At the HSE06 level, the zirconium nickel germanide ZrNi2Ge (P63/mmc) shows a calculated band gap of 0.0 eV.
According to HSE06, VNbCN (R-3m) has a calculated band gap of 0.0 eV.
At the r²SCAN level, VW2CN2 (C2) (pressurized to 10 GPa) shows a calculated band gap of 0.0 eV.
At the TPSSh level, the barium lanthanum tantalum selenide Ba2LaTaSe6 (R-3) shows a calculated band gap of 1.3 eV.
At the HSE06+D3 level, Rh2Cl2I3Br (P1) shows a calculated band gap of 2.2 eV.
According to revTPSS, the scandium cobalt boride ScCo3B2 (P6/mmm) has a calculated band gap of 0.0 eV.
According to HSE06, Fr2ZnF5 (P4/mmm) (+2% uniaxial strain along [110], other dimensions held) has a calculated band gap of 0.0 eV.
At the HSE06 level, Pb4MgTeSe4 (I4/m) shows a calculated band gap of 1.3 eV.